Simulation summary

RPBE on rescaled r²SCAN geometries gives the Cu_Mo–Cl_Mo defect pair in cubic molybdenum [Im-3m, cubic] (108-site supercell) (remark: not checked against measurements; only an order of magnitude, with no vibrational entropy) a base-10 logarithm of the mass-action constant for pair formation at 100 °C (dilute solution, concentrations per host atom) of 4.9 and a base-10 logarithm of the mass-action constant for pair formation at 400 °C (dilute solution, concentrations per host atom) of 2.8.

DFT (r2SCAN) predicts that the F-N complex (off-center substitutional F at the Ru site, interstitial N) in Ru (ruthenium metal) [P6₃/mmc, #194] (96 atoms in the defect-free supercell) (remark: not checked against measurements; may include binding to the vacancy beside F; the interaction reaches far, so further shells and periodic images may matter; only an order of magnitude, with no vibrational entropy) has a base-10 logarithm of the mass-action constant for pair formation at 100 °C (dilute solution, concentrations per host atom) of 18.2 and a base-10 logarithm of the mass-action constant for pair formation at 400 °C (dilute solution, concentrations per host atom) of 10.4.

PBEsol on rescaled r²SCAN geometries gives the Ru-O pair (Ru on Ni's site and O off-centre on a vacant Ni site) in NiAl [Pm-3m] (CsCl type structure, 108-site supercell) (remark: not checked against measurements; may include binding to the vacancy beside O; only an order of magnitude, with no vibrational entropy) a base-10 logarithm of the mass-action constant for pair formation at 100 °C (dilute solution, concentrations per host atom) of 2.7 and a base-10 logarithm of the mass-action constant for pair formation at 400 °C (dilute solution, concentrations per host atom) of 2.1.

DFT (r2SCAN) predicts that the Rh_Cu + N_i defect complex in cubic copper [Fm-3m, cubic] (108-site supercell) (remark: not checked against measurements; only an order of magnitude, with no vibrational entropy) has a base-10 logarithm of the mass-action constant for pair formation at 100 °C (dilute solution, concentrations per host atom) of 2.4 and a base-10 logarithm of the mass-action constant for pair formation at 400 °C (dilute solution, concentrations per host atom) of 1.9.